First-principles data

Gd0.5Y0.5TaO4 (C2/c), random solid solution | r²SCAN | avg. NN spacing (Gd–O) 2.39 Å | avg. NN spacing (Y–O) 2.37 Å